DFT results

tetragonal SnTiPb2O6 [P4mm], Bi_Sn, site fraction 1/4 by DFT-PBE => a-axis length 3.904 angstrom, c 9.865 angstrom, average distance from the impurity site to the 5 nearest atoms 2.202 angstrom, volume change per atom 2.171 %